formula  space group  functional  plasma frequency [eV]  rms Fermi velocity [×10⁵ m/s]  resistivity times mean free path [×10⁻¹⁶ Ω m²]  lowest plasma frequency [eV]  highest plasma frequency [eV]  resistivity times mean free path along best axis [×10⁻¹⁶ Ω m²]
Pd4AgS  C2/c  r2SCAN  3.53  3.98  16.5  3.45  3.62  15.8